compound; symmetry; case; functional; remark; result
Mo; Im-3m; B-H pair (interstitial B and interstitial H), 108-site supercell, 3.60 Å apart, sharing 1 host neighbour, B beside 6 Mo, H beside 4 Mo; PBEsol on rescaled r²SCAN geometries; not checked against measurements; binding energy E_b (positive values indicate an attractive interaction) 0.086 eV
free-standing monolayer 1H-MoS2 at 6% biaxial tension with two S vacancies, one in each face and as close as possible, plus one adsorbed Cr atom; -; -; rev-vdW-DF2 on r²SCAN+rVV10 geometries; the same calculation in r2SCAN+rVV10 missed its lab check; "adsorption energy at the most stable site, relative to the isolated atom (positive = bound) 3.48 eV; saddle-point energy for permeation relative to the free atom -2.29 eV; energy change from an adatom on the pristine sheet to the most stable site -1.42 eV; relative energy of the pass-through transition state (zero: adatom on pristine sheet) -0.22 eV"
Al; Fm-3m; Mo_Al-O_i pair, 108-site supercell, pair separation 3.44 Å, 2 common host neighbors, O coordinated by 4 Al; PBEsol on rescaled r²SCAN geometries; "not checked against measurements; may not be converged with the k-mesh"; binding energy E_b (positive values indicate an attractive interaction) -0.004 eV
Co; Fm-3m; Ti_Co-N_i pair, 108-site supercell, pair separation 3.08 Å, 3 common host neighbors, N coordinated by 6 Co; DFT (r2SCAN); "not checked against measurements; r2SCAN overstates cobalt's moment"; binding energy E_b (positive values indicate an attractive interaction) 0.100 eV